Calculated properties

bare TiN(111), ending in Ti, removal of one surface atom as Ti(g), 0.93 nm² cell / rev-vdW-DF2//r²SCAN+rVV10 (remark: not checked against measurements; an upper bound; its electronic state is in doubt) / removal energy (at the easiest site found, with any ligands taken from the surface) 7.19 eV
initially bare amorphous Al2O3, after adsorbing 7.2 HCl per nm², removal of one surface atom as H2O(g), 1.11 nm² cell / RPBE//r²SCAN+rVV10 (remark: not checked against measurements; a rebuilt layer, which a real surface needn't reach; an upper bound; one patch of a glass that a learned potential made) / removal energy (at the easiest site found, with any ligands taken from the surface) 0.79 eV
initially bare Si0.5Ge0.5(100), with buckled dimers (p(2×2)), after adsorbing 1.6 HCl per nm², removal of one surface atom as SiCl(g), 1.23 nm² cell / rev-vdW-DF2//r²SCAN+rVV10 (remark: not checked against measurements; an upper bound; one random arrangement of the alloy) / removal energy (at the easiest site found, with any ligands taken from the surface) 4.62 eV
1L MoS2, adsorbed oxygen at an areal density of 5.7 atoms/nm², removal of one surface atom as SO2(g), 1.40 nm² cell / r²SCAN+rVV10 (remark: not checked against measurements; a rebuilt layer, which a real surface needn't reach; an upper bound) / removal energy (at the easiest site found, with any ligands taken from the surface) 1.88 eV
H adsorbed on clean Cu(100), coverage 23.7 nm⁻², removal of one surface atom as CuH(g), 1.01 nm² cell / RPBE//r²SCAN+rVV10 (remark: not checked against measurements; a rebuilt layer, which a real surface needn't reach; an upper bound) / removal energy (at the easiest site found, with any ligands taken from the surface) 2.16 eV
rearranged form of fluorinated monoclinic ZrO2(-111), with F, after replacing 3.0 O per nm² by 2 F each, removal of one surface atom as ZrF4(g), 1.33 nm² cell / HSE06//r²SCAN+rVV10 (remark: not checked against measurements; a rebuilt layer, which a real surface needn't reach; an upper bound) / removal energy (at the easiest site found, with any ligands taken from the surface) 1.43 eV
initially clean, siloxane-terminated α-quartz SiO2(0001) surface after adsorption of 4.9 HF molecules per nm², removal of one surface atom as SiF4(g), 1.44 nm² cell / r²SCAN+rVV10 (remark: not checked against measurements; a rebuilt layer, which a real surface needn't reach; an upper bound) / removal energy (at the easiest site found, with any ligands taken from the surface) 7.41 eV
initially bare monoclinic HfO2 (-111) surface at a HF coverage of 10.7 nm⁻², removal of one surface atom as H2O(g), 1.31 nm² cell / RPBE//r²SCAN+rVV10 (remark: not checked against measurements; a rebuilt layer, which a real surface needn't reach; an upper bound) / removal energy (at the easiest site found, with any ligands taken from the surface) 0.14 eV
initially unpassivated, dimerized germanium (100) in the buckled p(2×2) structure, after adsorbing 3.1 bromine atoms per nm², removal of one surface atom as GeBr(g), 1.28 nm² cell / r²SCAN+rVV10 (remark: not checked against measurements; an upper bound) / removal energy (at the easiest site found, with any ligands taken from the surface) 4.47 eV
H adsorbed on clean Ni(111), coverage 19.2 nm⁻², removal of one surface atom as Ni(g), 0.62 nm² cell / RPBE//r²SCAN+rVV10 (remark: not checked against measurements; an upper bound; its electronic state is in doubt) / removal energy (at the easiest site found, with any ligands taken from the surface) 5.31 eV
initially bare InP(110), after adsorbing 5.4 Cl per nm², removal of one surface atom as InCl(g), 1.47 nm² cell / RPBE//r²SCAN+rVV10 (remark: not checked against measurements; a rebuilt layer, which a real surface needn't reach; an upper bound) / removal energy (at the easiest site found, with any ligands taken from the surface) 1.24 eV
initially bare Al(111), after adsorbing 10.9 I per nm², removal of one surface atom as AlI3(g), 0.83 nm² cell / RPBE//r²SCAN+rVV10 (remark: not checked against measurements; a rebuilt layer, which a real surface needn't reach; an upper bound) / removal energy (at the easiest site found, with any ligands taken from the surface) -1.60 eV
surface obtained by adsorbing 5.1 HF per nm² on the bare (111) face of bixbyite-structured In2O3, removal of one surface atom as H2O(g), 1.78 nm² cell / r²SCAN+rVV10 (remark: not checked against measurements; a rebuilt layer, which a real surface needn't reach; an upper bound) / removal energy (at the easiest site found, with any ligands taken from the surface) 1.19 eV
hydroxylated wz-ZnO(0001) with a bridging OH density of 5.6 nm⁻², after 1.8 nm⁻² of the OH were replaced by F, removal of one surface atom as ZnF2(g), 1.08 nm² cell / RPBE//r²SCAN+rVV10 (remark: not checked against measurements; an upper bound; the polar slab has an unscreened field) / removal energy (at the easiest site found, with any ligands taken from the surface) 2.89 eV
O adsorbed on clean Rh(100), coverage 0.9 nm⁻², removal of one surface atom as Rh(g), 1.15 nm² cell / r²SCAN+rVV10 (remark: not checked against measurements; an upper bound; its electronic state is in doubt) / removal energy (at the easiest site found, with any ligands taken from the surface) 6.27 eV
clean p(2×2)-reconstructed Si(100) surface with asymmetric (buckled) dimers after uptake of 3.4 HF/nm², removal of one surface atom as SiF2(g), 1.18 nm² cell / HSE06//r²SCAN+rVV10 (remark: not checked against measurements; an upper bound) / removal energy (at the easiest site found, with any ligands taken from the surface) 5.12 eV
diamond (100) surface, initially bare with (2×1) symmetric dimers, with 15.8 × 10¹⁴ F atoms/cm² adsorbed, removal of one surface atom as CF4(g), 1.01 nm² cell / HSE06//r²SCAN+rVV10 (remark: not checked against measurements; an upper bound; r2SCAN+rVV10's magnetism here may be an artefact) / removal energy (at the easiest site found, with any ligands taken from the surface) 6.82 eV
Cl/GaAs(110) with 13.3 Cl atoms nm⁻² adsorbed on the originally clean surface, removal of one surface atom as AsCl3(g), 1.35 nm² cell / r²SCAN+rVV10 (remark: not checked against measurements; a rebuilt layer, which a real surface needn't reach; an upper bound) / removal energy (at the easiest site found, with any ligands taken from the surface) 2.02 eV
a-InGaZnO4 with surface OH (rearranged structure) after OH → Br exchange at 6.9 sites/nm², removal of one surface atom as ZnBr2(g), 1.16 nm² cell / rev-vdW-DF2//r²SCAN+rVV10 (remark: not checked against measurements; a rebuilt layer, which a real surface needn't reach; an upper bound; one patch of a glass that a learned potential made) / removal energy (at the easiest site found, with any ligands taken from the surface) 2.15 eV
HCl/GaN(10-10) (6.1 molecules nm⁻² adsorbed on the clean surface), removal of one surface atom as NH3(g), 0.99 nm² cell / HSE06//r²SCAN+rVV10 (remark: not checked against measurements; an upper bound) / removal energy (at the easiest site found, with any ligands taken from the surface) 4.49 eV
fluorine-covered MgO(111) starting from 13.1 bridge-bonded F per nm², after 3.3 substitutions per nm² of one O by 2 F, removal of one surface atom as MgF2(g), 0.92 nm² cell / rev-vdW-DF2//r²SCAN+rVV10 (remark: not checked against measurements; a rebuilt layer, which a real surface needn't reach; an upper bound) / removal energy (at the easiest site found, with any ligands taken from the surface) 3.98 eV
HCl/β-Ga2O3(010) (reconstructed, initially bare, HCl coverage 10.2 nm⁻²), removal of one surface atom as GaCl3(g), 1.37 nm² cell / r²SCAN+rVV10 (remark: not checked against measurements; a rebuilt layer, which a real surface needn't reach; an upper bound) / removal energy (at the easiest site found, with any ligands taken from the surface) 1.78 eV
AlN(10-10), with one OH on each top Al and one H on each top N, after adsorbing 4.3 HCl per nm², removal of one surface atom as AlCl3(g), 0.93 nm² cell / rev-vdW-DF2//r²SCAN+rVV10 (remark: not checked against measurements; a rebuilt layer, which a real surface needn't reach; an upper bound; the starting surface has a lower form) / removal energy (at the easiest site found, with any ligands taken from the surface) 4.81 eV
surface obtained by adsorbing 1.5 HCl per nm² on the bare (111) face of bixbyite-structured Y2O3, removal of one surface atom as H2O(g), 1.94 nm² cell / r²SCAN+rVV10 (remark: not checked against measurements; an upper bound) / removal energy (at the easiest site found, with any ligands taken from the surface) 3.49 eV